Crystal  Space group  Theory  Remark  Highest phonon wavenumber at q = 0 (without LO–TO splitting) [cm⁻¹]
Ag1 Sn1  No. 164  r2SCAN  without LO-TO splitting  143